Computed values

1. MoOBr2 (C2/m, no. 12), under 4 GPa: r²SCAN+rVV10 DOS near E_F (about ±0.2 eV) 0.360 states/eV per atom
2. Fe5Pt4Ni4 (I4/m): DFT-r2SCAN computed bandgap 0.0 eV
3. MnZr2Si2 (C2/m, no. 12): MACE-MPA-0 (machine-learned potential) heat of formation -0.8 eV atom⁻¹
4. Fe2Y4In3 (P2/m, no. 10): DFT-PBEsol (remark: without LO-TO splitting) ω_max(Γ) 280 cm-1
5. CoRu3WSi5 (P4mm, no. 99), biaxial ε_∥ = +1.2%, (001) plane: DFT-r2SCAN strain perpendicular to the (001) plane -0.910 %
6. MoZn2O4 (C2/c, no. 15), uniaxially strained by +2.4% along [010]: WC (remark: doubtful) average electron effective mass 0.49 mₑ
7. C7H5P (Pc, no. 7), in the unit cell of C7H5As: r²SCAN+D3(BJ) average electron effective mass 2.32 mₑ
8. Co6NiTi (P4/mmm, no. 123), P4/mmm ordering, 67% unlike pairs: DFT-PBEsol V/N 11 Å³/atom
9. RbNaBa2P2 (P-4m2): DFT-HSE06 computed direct band gap 1.697 eV, shear modulus (VRH average) 10.42 GPa, Hill-averaged Young's modulus 27.68 GPa, elastic constant C11 41.87 GPa, elastic constant C12 25.25 GPa, elastic constant C13 13.93 GPa
10. C15b Ni4LaMg, biaxial ε_∥ = +1.5%, (001) plane: PET-OMAD-S (machine-learned potential) V/N 15 Å³/atom
11. VZrHfSe6 (R3, no. 146): HSE12s computed bandgap 0.0 eV
12. Cu2Ag3Co2 (C2/m, no. 12): EAM (force field) bulk modulus K 127 GPa